Calculated properties

- (110) ordered TaGa0.5Al0.5 surface in Pmmm, 9.3 Å film: DFT (PBEsol) mean distance to the nearest neighbour 2.755 Å, distance between the film's outermost nuclei 7.508 Å, shortest distance between two atoms 2.691 Å
- (11-20) NaNbSe2 surface in P63/mmc, 3.5 Å film: DFT (PBEsol) mean distance to the nearest neighbour 2.649 Å, distance between the film's outermost nuclei 2.147 Å, shortest distance between two atoms 2.560 Å
- MoReS2Se2 in Cm, sheet, 2 layers: PBE+D3(BJ) mean distance to the nearest neighbour 2.427 Å, height between the outermost atoms 9.643 Å, mean spacing of the layers 6.214 Å
- Ga3AlAs4 in P3m1, (11-20) surface, 8.0 Å film: DFT (PBEsol) mean distance to the nearest neighbour 2.435 Å, distance between the film's outermost nuclei 6.484 Å, shortest distance between two atoms 2.412 Å
- PtSTe in P3m1, freestanding sheet, 4 layers: PBE+D3(BJ) mean distance to the nearest neighbour 2.537 Å, height between the outermost atoms 16.95 Å, mean spacing of the layers 4.777 Å
- (100) rutile IrO2 surface, 9.1 Å film: DFT (PBE) mean distance to the nearest neighbour 1.963 Å, distance between the film's outermost nuclei 8.772 Å, shortest distance between two atoms 1.952 Å
- (11-20) PdNiAgIn2 surface in P3m1, 6.5 Å film: DFT (PBEsol) mean distance to the nearest neighbour 2.612 Å, distance between the film's outermost nuclei 4.560 Å, shortest distance between two atoms 2.483 Å
- As2Se3 in C2/m, sheet, 2 layers: PBE+D3(BJ) mean distance to the nearest neighbour 2.530 Å, height between the outermost atoms 12.43 Å, mean spacing of the layers 6.618 Å
- Sc5InN6 in C2/m, (010) surface, 4.8 Å film: DFT (PBE) mean distance to the nearest neighbour 2.218 Å, distance between the film's outermost nuclei 3.199 Å, shortest distance between two atoms 2.191 Å
- NiAg in P-6m2, (11-20) surface, 8.1 Å film: DFT (r2SCAN) mean distance to the nearest neighbour 2.481 Å, distance between the film's outermost nuclei 7.140 Å, shortest distance between two atoms 2.324 Å
- (001) ordered In0.5Ga0.5Bi surface in P-4m2, 4.7 Å film: DFT-LDA mean distance to the nearest neighbour 2.955 Å, distance between the film's outermost nuclei 3.609 Å, shortest distance between two atoms 2.955 Å
- (110) AlTaO4 surface in C2/m, 10.9 Å film: DFT (PBE) mean distance to the nearest neighbour 1.860 Å, distance between the film's outermost nuclei 9.906 Å, shortest distance between two atoms 1.812 Å